Calculated properties

Q: What does PBE0-D3(BJ)//ωB97X-D3(BJ) give for the post-reaction complex for the gas-phase ligand metathesis WH3Cl3 + SiH4 → WH4Cl2 + SiH3Cl (2S+1 = 1) (remark: not checked against measurements)?
A: The ΔH_298 with respect to the isolated reactants is 15.9 kJ/mol.

Task: estimate the PW6B95-D3(BJ)//ωB97X-D3(BJ) result for an intermediate of the gas-phase ligand exchange MoO2(acac)2 + BH3 → MoH(O)2(acac) + BH2OC(CH3)(CHC(CH3)(O)) (singlet, with both the old and the new bonds; acac: acetylacetonate) (remark: not checked against measurements).
Answer: ΔH_298 with respect to the isolated reactants -50.4 kJ/mol

Task: estimate the PW6B95-D3(BJ)//ωB97X-D3(BJ) result for the post-reaction complex for the gas-phase ligand metathesis YCl3 + SiH2I2 → YCl2I + SiH2ClI (2S+1 = 1) (remark: not checked against measurements).
Answer: ΔH_298 with respect to the isolated reactants -78.3 kJ/mol

Q: What does ωB97M-V//ωB97X-D3(BJ) give for the initial complex of HfF4 with SiCl(CH3)3 on the gas-phase ligand-exchange pathway to HfClF3 + SiF(CH3)3 (2S+1 = 1) (remark: not checked against measurements)?
A: The ΔH_298 with respect to the isolated reactants is -43.5 kJ/mol.

Q: What does PBE0-D3(BJ)//ωB97X-D3(BJ) give for the reactant complex of the gas-phase insertion Pt(MeCp)(CH3)3 + GeH2 → Pt(GeH2CH3)(MeCp)(CH3)2 (2S+1 = 1) (remark: not checked against measurements)?
A: The ΔH_298 with respect to the isolated reactants is -132.8 kJ/mol.

Task: estimate the ωB97M-V//ωB97X-D3(BJ) result for the reactant complex of the gas-phase ligand exchange Ru(Me-amd)2(CO)2 + AlCl3 → Ru(Me-amd)Cl(CO)2 + Al(Me-amd)Cl2 (singlet; Me-amd: N,N'-dimethylacetamidinate) (remark: not checked against measurements).
Answer: ΔH_298 with respect to the isolated reactants -181.3 kJ/mol

Q: What does PBE0-D3(BJ)//ωB97X-D3(BJ) give for an intermediate complex in the ligand exchange CoCl2 + Zn(C2H5)2 → Co(C2H5)Cl + Zn(C2H5)Cl in the gas phase (quartet, with both the old and the new bonds) (remark: not checked against measurements)?
A: The ΔH_298 with respect to the isolated reactants is -93.9 kJ/mol.

Task: estimate the ωB97M-V//ωB97X-D3(BJ) result for the reactant complex of the gas-phase abstraction Rh(MeCp)(chd) + Br → Rh(cyclo[C(CH2)CHCHCHCH])(chd) + HBr (doublet; chd: 1,3-cyclohexadiene) (remark: not checked against measurements).
Answer: ΔH_298 with respect to the isolated reactants -95.0 kJ/mol

Q: What does PW6B95-D3(BJ)//ωB97X-D3(BJ) give for the post-reaction complex for the gas-phase ligand metathesis NbH2Cl3 + AlH3 → NbH3Cl2 + AlH2Cl (2S+1 = 1) (remark: not checked against measurements)?
A: The ΔH_298 with respect to the isolated reactants is -154.9 kJ/mol.

Q: What does ωB97M-V//ωB97X-D3(BJ) give for an intermediate of the gas-phase protolysis Ru(dmpd)2 + HI → Ru(dmpd)I + Hdmpd (singlet, whose only reacting bonds are the old Ru-C and the new H-C; Hdmpd: 2,4-dimethyl-1,3-pentadiene, dmpd: 2,4-dimethylpentadienyl) (remark: not checked against measurements)?
A: The ΔH_298 with respect to the isolated reactants is -4.0 kJ/mol.

Task: estimate the ωB97M-V//ωB97X-D3(BJ) result for the reactant complex of the gas-phase protolysis TaBr5 + PH3 → Ta(PH2)Br4 + HBr (singlet) (remark: not checked against measurements).
Answer: ΔH_298 with respect to the isolated reactants -65.8 kJ/mol

Q: What does PBE0-D3(BJ)//ωB97X-D3(BJ) give for the complex between the products NiBrCl and HCl of the gas-phase NiCl2 + HBr protolysis (triplet state) (remark: not checked against measurements)?
A: The ΔH_298 with respect to the isolated reactants is -50.9 kJ/mol.

Task: estimate the ωB97M-V//ωB97X-D3(BJ) result for the reactant complex of the gas-phase protolysis Pt(MeCp)(CH3)2Cl + HCl → Pt(MeCp)(CH3)Cl2 + CH4 (2S+1 = 1) (remark: not checked against measurements).
Answer: ΔH_298 with respect to the isolated reactants -33.9 kJ/mol

Q: What does ωB97M-V//ωB97X-D3(BJ) give for the reactant complex of the gas-phase protolysis HfF4 + PH3 → Hf(PH2)F3 + HF (singlet) (remark: not checked against measurements)?
A: The ΔH_298 with respect to the isolated reactants is -39.1 kJ/mol.

Q: What does PBE0-D3(BJ)//ωB97X-D3(BJ) give for the TaI5···CH3SH precursor complex on the gas-phase protolysis pathway to Ta(CH3S)I4 + HI (2S+1 = 1) (remark: not checked against measurements)?
A: The ΔH_298 with respect to the isolated reactants is -75.1 kJ/mol.

Task: estimate the PBE0-D3(BJ)//ωB97X-D3(BJ) result for the reactant complex (RC) of MoOCl3 + (CH3)3CNH2 → MoO((CH3)3CNH)Cl2 + HCl, a gas-phase protolysis (in the doublet electronic state) (remark: not checked against measurements).
Answer: ΔH_298 with respect to the isolated reactants -147.7 kJ/mol

Q: What does PW6B95-D3(BJ)//ωB97X-D3(BJ) give for the reactant complex of the gas-phase abstraction Cu(Me-amd) + H → Cu(CH3NC(CH3)NCH2) + H2 (doublet; Me-amd: N,N'-dimethylacetamidinate) (remark: not checked against measurements)?
A: The ΔH_298 with respect to the isolated reactants is -186.3 kJ/mol.

Task: estimate the PBE0-D3(BJ)//ωB97X-D3(BJ) result for an intermediate of the gas-phase reaction Ru(EtCp)(dmpd) + Si(NH2)4 → Ru(dmpd)(NH2) + Si(NH2)3(cyclo[C(CH2CH3)CHCHCHCH]) (singlet, with both the old and the new bonds; second reactant: a molecular model of an amino group; surface modeled: silicon nitride; dmpd: 2,4-dimethylpentadienyl) (remark: not checked against measurements).
Answer: ΔH_298 with respect to the isolated reactants 153.5 kJ/mol

Q: What does PW6B95-D3(BJ)//ωB97X-D3(BJ) give for the product complex of the gas-phase protolysis RhCp(CO)2 + CH3CH2OH → Rh(CH3CH2O)(CO)2 + CpH (singlet) (remark: not checked against measurements)?
A: The ΔH_298 with respect to the isolated reactants is 80.6 kJ/mol.

Task: estimate the PBE0-D3(BJ)//ωB97X-D3(BJ) result for the reactant complex of the gas-phase ligand exchange Zr(N(CH3)2)4 + Al(CH3)3 → Zr(N(CH3)2)3(CH3) + Al(N(CH3)2)(CH3)2 (2S+1 = 1) (remark: not checked against measurements).
Answer: ΔH_298 with respect to the isolated reactants -120.2 kJ/mol

Task: estimate the PW6B95-D3(BJ)//ωB97X-D3(BJ) result for the initial complex formed between Mo(CH2CHCHCH2)2 and HCl in the gas phase before the oxidative-addition step that yields MoH(CH2CHCHCH2)2Cl (triplet state) (remark: not checked against measurements).
Answer: ΔH_298 with respect to the isolated reactants -6.1 kJ/mol

Q: What does PW6B95-D3(BJ)//ωB97X-D3(BJ) give for the reactant complex of the gas-phase abstraction Ru(CH3)Cp(CO)2 + NH2 → Ru(CH2)Cp(CO)2 + NH3 (doublet) (remark: not checked against measurements)?
A: The ΔH_298 with respect to the isolated reactants is -9.8 kJ/mol.

Task: estimate the PBE0-D3(BJ)//ωB97X-D3(BJ) result for the reactant complex of the gas-phase abstraction Cu(P(CH3)3)(acac) + O → Cu(P(CH2)(CH3)2)(acac) + OH (triplet; acac: acetylacetonate) (remark: not checked against measurements).
Answer: ΔH_298 with respect to the isolated reactants -169.0 kJ/mol

Q: What does r2SCAN-D4//ωB97X-D3(BJ) give for the product complex of the gas-phase protolysis Ru(Me-amd)2(CO)2 + HCOOH → Ru(Me-amd)(HCOO)(CO)2 + HMe-amd (singlet; HMe-amd: N,N'-dimethylacetamidine, Me-amd: N,N'-dimethylacetamidinate) (remark: not checked against measurements)?
A: The ΔH_298 with respect to the isolated reactants is -110.3 kJ/mol.